DFT results

Q: What does RPBE give for CuBa2NaO4 [I4/mmm] (compare: mixture)?
A: The band gap in RPBE is 0.58 eV.